We ran r²SCAN + spin-orbit coupling on Sr3PbCl8 (I4/mmm) and found that its spin-splitting energy ΔE (VB) is 0.00 meV, its k-linear spin-splitting coefficient of the valence band is 0.00 eV Å, its conduction-electron spin splitting is 0.00 meV and its spin-splitting strength α in the conduction band is 0.00 eV Å.

When RbAg2F7 (C2/c) is calculated with r²SCAN + spin-orbit coupling, the spin-splitting energy ΔE (VB) is 0.00 meV, the k-linear spin-splitting coefficient of the valence band is 0.00 eV Å, the conduction-electron spin splitting is 0.00 meV and the spin-splitting strength α in the conduction band is 0.00 eV Å.

We ran r²SCAN + spin-orbit coupling on Bi₃TeBr₇ (P3m1, trigonal) and found that its spin-splitting energy ΔE (VB) is 130 meV, its conduction-electron spin splitting is 0.00 meV and its spin-splitting strength α in the conduction band is 0.14 eV Å.

We ran r²SCAN + spin-orbit coupling on KZn₂Br₅ (P2₁/m, monoclinic) and found that its spin-splitting energy ΔE (VB) is 0.00 meV, its k-linear spin-splitting coefficient of the valence band is 0.00 eV Å, its conduction-electron spin splitting is 0.00 meV and its spin-splitting strength α in the conduction band is 0.00 eV Å.